DFT results

NO2 (P21/c) by rMGGAC (remark: doubtful) => directionally averaged hole effective mass (harmonic mean) 1.364 m0
ilmenite-type nickel titanate by r²SCAN => directionally averaged hole effective mass (harmonic mean) 1.559 m0, maximum local spin moment 1.643 Bohr magnetons; vs experiment: ordered moment = 2.3 μB (for Ni, neutron diffraction)
Sc2CdCs4Cl12 (No. 166), +1.12% shear strain between [11-20] and [1-100] by HSE06 (remark: doubtful) => directionally averaged hole effective mass (harmonic mean) 1.992 m0
C6H6O7 (No. 19), at 1 GPa by r2SCAN+rVV10 (remark: doubtful) => directionally averaged hole effective mass (harmonic mean) 7.440 m0